Computed values

crystal	space group	functional	enthalpy of formation [eV atom⁻¹]
LaRuGeSi	#11	HSE06	-0.98